According to ωB97M-V/SMD//B3LYP-D4, the first transition state in the aqueous cleavage of the Ge-Ge bond of Ge(OH)3-GeH3 (a cluster model of germanium) by HF2⁻ (3 further explicit waters, etchant at 1 mol/L, associative path; at this point: Ge-F forms) has a bond order (Wiberg) of the Ge–Ge linkage to the departing fragment of 0.91, a q_IAO(central Ge) of 1.34 e, an intrinsic atomic orbital (IAO) charge of the departing germanium of 0.28 e and a WBI of the forming Ge–F bond of 0.10.